First-principles data

| Formula | Symmetry | Case | Functional | Remark | Result |
|---|---|---|---|---|---|
| La$_{2}$Pd$_{2}$PAsO$_{2}$ | No. 99 | - | r2SCAN | - | lowest zone-center optical phonon frequency (negative if imaginary) 58.52 cm-1 |
| Pb4CdTeSe4 | I4/m | - | PBEsol | - | heat of formation -0.47 eV per atom |
| Ag2ZnSiS4 | Pmn21 | +1% biaxial strain in the (001) plane | PBEsol | doubtful | total (electronic + ionic) dielectric constant 9.3 |
| AgInGeTeS3 | P1 | - | PBEsol | - | average distance d$_{avg}$ from Te to the 3 nearest atoms 2.692 angstrom |
| Rb$_{4}$ZnAs$_{2}$ | No. 166 | - | rSCAN | - | calculated E$_{g}$ 0.88 eV |
| WMoO$_{4}$ | No. 65 | -2.25% uniaxial strain along [001] | r²SCAN-L | - | volume per atom 11.0 Å3/atom |
| BaIn$_{2}$ | No. 227 | - | PBEsol+D3(BJ) | - | near-Fermi-level density of states (DOS, window half-width ≈ 0.2 eV) 0.611 states/eV per atom |
| TaPdIn | No. 63 | - | MACE-MPA-0 (machine-learned potential) | - | lowest zone-center optical phonon frequency (negative if imaginary) 74.08 cm-1 |